DFT results

Within BEEF-vdW, a sheet of Ca2FeO3Br [P4/nmm] (1 layer) (remark: not the ground state) is found to have a work function of 5.3 eV.

the RuIn3(100) surface [Pnma, #62] (7.3 Å slab) was studied in HSE06 (remark: doubtful), where its work function equals 4.0 eV.

A (100) film of Mg2Ag2In (about 8 Å thick (on the ordered crystal's own axes)) was studied in HSE06, where its work function equals 3.8 eV.

Within PBEsol, the Sc4RhPd2Ag(10-10) surface [R-3m, #166] (6.7 Å slab) is found to have a work function of 3.4 eV.

Within PBEsol, the LaAu2In(10-10) surface [P63/mmc, #194] (12.5 Å slab) is found to have a work function of 3.5 eV.

the Ta3Mo(010) surface [P21/m, #11] (4.6 Å slab) was studied in HSE06, where its work function equals 4.7 eV.

Within PBEsol, the V3Cu(010) surface [Cmmm, #65] (9.7 Å slab) is found to have a work function of 4.5 eV.

Within r2SCAN, the CrRu3(0001) surface [P63/mmc, #194] (4.2 Å slab) is found to have a work function of 4.9 eV.

Within HSE06, the SrZn2Al5(010) surface [Immm, #71] (14.6 Å slab) is found to have a work function of 4.0 eV.

A (101) film of NbPd (≈9-Å-thick layer, film plane {111} in the underlying cubic frame, outermost Nb exchanged for Mn) was studied in PBEsol+SOC, where its work function equals 4.3 eV.

Within r2SCAN, a (001) film of AuSn4 (with a thickness of about 10 Å) is found to have a work function of 4.5 eV.

the VWCr2(110) surface [Fm-3m, #225] (6.2 Å slab) was studied in MVS, where its work function equals 5.0 eV.

A sheet of PtPdSe4 [C2/m, #12] (2-layer stack) was studied in r2SCAN+SOC, where its work function equals 5.1 eV.

the Mg4CuGa(001) surface [C2/c, #15] (9.5 Å slab) was studied in LDA, where its work function equals 3.4 eV.

the Fe2CoB2(101) surface [P4/mbm, #127] (7.6 Å slab) was studied in BEEF-vdW, where its work function equals 4.8 eV.

Within r2SCAN, a bromine dopant on a tellurium site (BrTe) (next to 1 Bi and 5 Sb) in a sheet of BiSb3Se4Te2 (1 in every 4 substituted) is found to have a work function of 4.6 eV.

the V6Ga2C(101) surface [I4/mmm, #139] (8.8 Å slab) was studied in HSE06, where its work function equals 4.3 eV.

The (100) surface of ScTi2PtN [I4/mcm] (11.4 Å film) was studied in r2SCAN, where its work function equals 3.1 eV.

A (101) film of IrAuSn4 (≈11-Å-thick layer, film plane {111} in the underlying cubic frame, outermost Sn exchanged for In) was studied in HSE06, where its work function equals 4.2 eV.

the Sr2YS3(11-20) surface [P-3m1, #164] (8.1 Å slab) was studied in PBEsol, where its work function equals 2.3 eV.

the Ti4TaAl5(110) surface [P4/mmm, #123] (7.9 Å slab) was studied in HSE06, where its work function equals 4.1 eV.

the Ti6CoCu(100) surface [I4/mmm, #139] (4.2 Å slab) was studied in LDA, where its work function equals 3.6 eV.

the Pd3AuBi6Sb2(0001) surface [R-3, #148] (7.9 Å slab) was studied in r2SCAN (remark: doubtful: the cells may differ in a second way, such as a distortion that only some of them made, so their differences needn't come from the stated change), where its work function equals 4.1 eV.

the Y4C2Te(11-20) surface [R-3m, #166] (3.7 Å slab) was studied in r2SCAN, where its work function equals 2.3 eV.

Within r2SCAN, the ZrVAg(101) surface [P4/nmm, #129] (11.8 Å slab) is found to have a work function of 3.9 eV.

Within HSE06, the (10-10) surface of Ti3Mo3Al2 [R32] (6.1 Å film) is found to have a work function of 4.0 eV.

Fe substituting for Mn in a sheet of Mn2CoO6 (1 in 8) was studied in PBEsol, where its work function equals 7.4 eV.

Within r2SCAN, the CoPdZn2(110) surface [P4/mmm, #123] (8.2 Å slab) is found to have a work function of 4.4 eV.

Within r2SCAN, the V2MoGe6(001) surface [C222, #21] (6.6 Å slab) (remark: doubtful) is found to have a work function of 4.3 eV.

Within HSE06, the La3CoAl3Sn2(10-10) surface [P-62m, #189] (12.8 Å slab) is found to have a work function of 3.1 eV.

the MgIrGe(10-10) surface [P-62m, #189] (11.4 Å slab) was studied in PBEsol, where its work function equals 4.1 eV.

A (001) film of Hf2CoNi6 (about 12 Å thick (on the ordered crystal's own axes), with Pt for the outermost Ni) was studied in r2SCAN (remark: doubtful), where its work function equals 5.3 eV.